Simulation summary

formula	space group	system	method	remark	ballistic conductance [G₀]	ballistic conductance per cross-sectional area [×10¹⁵ S/m²]	ratio to the bulk's ballistic conductance per area	ratio to the bulk's conductivity (at the same constant relaxation time)
orthorhombic Si<sub>2</sub>Zr	Cmcm	unsupported Ø 0.59 nm nanowire with [100] axial orientation, made, periodic Zr<sub>2</sub>Si<sub>4</sub> cell of 6 atoms, current parallel to the wire, at 300 K	PBEsol + non-self-consistent spin-orbit coupling on rescaled r2SCAN geometries	not checked against measurements; run without spin, though it may be magnetic	3.74	1.08	3.19	1.44